Simulation summary

Compound; Symmetry; System; Functional; Volume [Å³/atom]
FePd7; Fm-3m; +0.75% biaxial strain in the (110) plane; LDA; 14.0
HfSb; P213; -; rev-vdW-DF2; 22.0
TiSnS4; P-4m2; -; r²SCAN; 21.8
NiWP2; P63/mmc; -; GGA-PBEsol; 13.2